Simulation summary

At the r²SCAN level, a dilute S solute in FeB-type TiSi (Pnma) (remark: it replaces Si; with a chemical potential of -0.59 eV for the replaced atom) shows an enthalpy of dissolution of the solute from its elemental form of -0.37 eV.